Calculated properties

PET-OMat-S (machine-learned potential) gives ZnNiAuLa [#160] a shear modulus (Hill average) of 25.99 GPa, a Young's modulus (Hill average) of 70.14 GPa, an elastic constant C11 of 120.1 GPa, an elastic constant C12 of 66.25 GPa, an elastic constant C13 of 54.57 GPa and an elastic constant C33 of 108.8 GPa. PET-OMat-S (machine-learned potential) gives TaNb2Pt3Al6 [Cmmm] a shear modulus (Hill average) of 57.55 GPa, a Young's modulus (Hill average) of 154.1 GPa, a highest zone-centre vibration of the computed cell of 322.6 cm⁻¹, a Poisson's ratio (Hill average) of 0.339, a longitudinal speed of sound in a polycrystal of 4.912 km/s and a transverse speed of sound in a polycrystal of 2.426 km/s. MACE-MPA-0+D3(BJ) (machine-learned potential) predicts that GaAg$_{2}$BO$_{4}$ [#82] has a shear modulus (Hill average) of 29.31 GPa, a Young's modulus (Hill average) of 81.89 GPa, an elastic constant C11 of 190.5 GPa, an elastic constant C12 of 120.5 GPa, an elastic constant C13 of 115.0 GPa and an elastic constant C33 of 138.3 GPa. PET-OMat-S (machine-learned potential) gives In$_{4}$PdNi [#123] a shear modulus (Hill average) of 26.27 GPa, a Young's modulus (Hill average) of 70.38 GPa, an elastic constant C11 of 107.8 GPa, an elastic constant C12 of 55.37 GPa, an elastic constant C13 of 56.22 GPa and an elastic constant C33 of 106.7 GPa. PBEsol predicts that AuCa$_{2}$N [#166] has a shear modulus (Hill average) of 32.03 GPa, a Young's modulus (Hill average) of 81.89 GPa, an elastic constant C11 of 106.5 GPa, an elastic constant C12 of 36.30 GPa and an elastic constant C13 of 39.63 GPa. PET-OMAD-S (machine-learned potential) gives ordered Ga$_{0.8}$Al$_{0.2}$Sb [#119] a shear modulus (Hill average) of 26.74 GPa, a Young's modulus (Hill average) of 67.70 GPa, an elastic constant C11 of 89.11 GPa, an elastic constant C12 of 19.01 GPa, an elastic constant C13 of 36.45 GPa and an elastic constant C33 of 71.85 GPa. SevenNet-l3i5 (machine-learned potential) gives ordered Zr$_{3}$In$_{0.5}$Al$_{0.5}$ [#200] a shear modulus (Hill average) of 21.71 GPa, a Young's modulus (Hill average) of 60.06 GPa, an elastic constant C11 of 134.4 GPa, an elastic constant C12 of 61.86 GPa, an elastic constant C44 of 15.19 GPa and a Poisson's ratio (Hill average) of 0.384. MACE-MPA-0 (machine-learned potential) predicts that Zn2Hg2SSe3 [P3m1] has a shear modulus (Hill average) of 17.44 GPa, a Young's modulus (Hill average) of 46.74 GPa, an elastic constant C11 of 69.51 GPa, an elastic constant C12 of 37.78 GPa, an elastic constant C13 of 31.81 GPa and an elastic constant C33 of 98.77 GPa.